{"compound": "Sc5Ni4Al", "space_group": "P4/mmm", "method": "r2SCAN meta-GGA", "abs. cross section per particle volume (small sphere in water, 400–700 nm) [μm²/μm³]": 18, "abs. cross section per particle volume (small sphere in water, 700–1350 nm) [μm²/μm³]": 9.5}
{"compound": "orthorhombic AuPt3O6", "space_group": "Cmmm", "method": "r2SCAN meta-GGA", "mean Bader effective charge QB of Pt [e]": 1.42, "mean Bader effective charge QB of Au [e]": 0.92, "mean Bader effective charge QB of O [e]": -0.86}
{"compound": "orthorhombic MnYC2", "space_group": "Amm2", "method": "r2SCAN meta-GGA", "electric field gradient (EFG) Vzz at yttrium nuclei [×10²¹ V/m²]": -0.17, "EFG asymmetry parameter η at the Y site": 0.32, "electric field gradient (EFG) Vzz at manganese nuclei [×10²¹ V/m²]": 9.74, "EFG asymmetry parameter η at the Mn site": 0.60, "absolute value of the nuclear quadrupole coupling constant of manganese [MHz]": 77.7, "highest-frequency Mn NQR line [MHz]": 22.0}
{"compound": "monoclinic Tl2SHBr", "space_group": "P2_1/m", "method": "r2SCAN+rVV10", "me* (DOS) [mₑ]": 0.52, "effective conduction band density of states (300 K) [cm^-3]": 9.4e+18, "energy separation to the next conduction band [eV]": 0.26, "hole mass [mₑ]": 0.63, "hole DOS effective mass [mₑ]": 1.2, "hole effective density of states (Nv) at 300 K [cm^-3]": 3.4e+19}
{"compound": "cubic NpCs2Br6", "space_group": "Fm-3m", "method": "r2SCAN+U", "average volume per atom [Å³/atom]": 39.0}
{"compound": "tetragonal Al2Ir2Sr", "space_group": "I4/mmm", "method": "r2SCAN meta-GGA", "interband part of Im ε(ω) at a photon energy of 3 eV": 14, "interband part of Im ε(ω) at a photon energy of 5 eV": 6.0}
{"compound": "monoclinic Sc6As2P3S", "space_group": "C2/m", "method": "r2SCAN meta-GGA", "abs. cross section per particle volume (small sphere in water, 400–700 nm) [μm²/μm³]": 12, "abs. cross section per particle volume (small sphere in water, 700–1350 nm) [μm²/μm³]": 5.3}
{"compound": "tetragonal PbFr2I2Cl2", "space_group": "I4/mmm", "method": "r2SCAN shifted to the HSE06 gap + spin-orbit coupling", "computed offset of the absorption onset above the band gap [eV]": 0.00, "photon energy hν at the 10 per micron onset of direct absorption [eV]": 3.38, "direct absorption coefficient at 589 nm [per μm]": 0.00, "photovoltaic efficiency limit of a 0.5 μm film from direct optical transitions [%]": 17.5}
{"compound": "hexagonal GaPtU", "space_group": "P-62m", "method": "r2SCAN meta-GGA", "mean Bader effective charge QB of U [e]": 1.54, "mean Bader effective charge QB of Pt [e]": -1.65, "mean Bader effective charge QB of Ga [e]": 0.11}
{"compound": "FePt2", "space_group": "C2/m", "method": "r2SCAN meta-GGA", "local magnetic moment on Fe [μB]": 3.32}
{"compound": "triclinic Sn2CrKCl8", "space_group": "P-1", "method": "r2SCAN+U+rVV10", "local magnetic moment on Cr [μB]": 2.72}
{"compound": "HfZnAl4", "space_group": "Cmmm", "method": "r2SCAN meta-GGA", "smallest aluminum–aluminum separation d_min [Å]": 2.82, "nearest-neighbour bond length d(Hf–Zn) [Å]": 2.83}
{"compound": "La3Zn4Ge4", "space_group": "C2/m", "method": "r2SCAN meta-GGA", "ρλ product along the least favorable axis [×10⁻¹⁶ Ω m²]": 48.3}
{"compound": "cubic thallium sesquioxide", "method": "r2SCAN meta-GGA", "interband transition threshold [eV]": 0.37, "solar absorptance at zero transmittance [%]": 79, "T_vis of a 10 nm film [%]": 70, "interband ε2 averaged over 800–2500 nm": 1.9}
{"compound": "Y2Au3In5", "space_group": "Cmc21", "method": "r2SCAN meta-GGA", "formation energy [eV per atom]": -0.61}
{"compound": "BaMn3Fe3O11", "space_group": "Cmcm", "method": "r2SCAN+U", "B/G": 2.03, "longitudinal sound velocity vL [km/s]": 7.30, "transverse acoustic velocity [km/s]": 3.98, "average sound velocity [km/s]": 4.44, "Debye temp. [K]": 598, "κL,min [W/(m K)]": 1.7}
{"compound": "monoclinic CuPt3Fe", "space_group": "C2/c", "method": "r2SCAN meta-GGA", "density of states at the Fermi level with spin-orbit coupling [per eV per atom]": 0.63, "cohesive energy per atom with spin-orbit coupling (SOC) [eV per atom]": 5.01}
{"compound": "tetragonal SnAl2Rh5Y2", "space_group": "P4/mbm", "method": "r2SCAN meta-GGA", "perceptual lightness L*": 79, "a*": -1, "color parameter b*": 13, "C* (CIELAB color)": 13}
{"compound": "triclinic Cu3K7O8", "space_group": "P-1", "method": "r2SCAN shifted to the HSE06 gap", "computed offset of the absorption onset above the band gap [eV]": 0.03, "photon energy hν at the 10 per micron onset of direct absorption [eV]": 2.69, "direct absorption coefficient at 589 nm [per μm]": 0.00, "photovoltaic efficiency limit of a 0.5 μm film from direct optical transitions [%]": 9.6}
{"compound": "tetragonal RuNb4Ta3", "space_group": "P4/mmm", "method": "r2SCAN meta-GGA", "abs. cross section per particle volume (small sphere in water, 400–700 nm) [μm²/μm³]": 13, "abs. cross section per particle volume (small sphere in water, 700–1350 nm) [μm²/μm³]": 3.6}
{"compound": "hexagonal InAuTi4N2", "space_group": "P-6m2", "method": "r2SCAN meta-GGA", "average volume per atom [Å³/atom]": 13.8}
{"compound": "AgCuPuS3", "space_group": "P-1", "method": "HSE06 hybrid DFT", "computed energy gap [eV]": 0.00}
{"compound": "Zr2Ta", "space_group": "C2/m", "method": "r2SCAN meta-GGA", "smallest tantalum–tantalum separation d_min [Å]": 2.76, "nearest-neighbour bond length d(Zr–Ta) [Å]": 2.96}
{"compound": "tetragonal FeCa2O4", "space_group": "I4/mmm", "method": "r2SCAN+U", "perceptual lightness L*": 47, "a*": 1, "color parameter b*": -19, "C* (CIELAB color)": 19}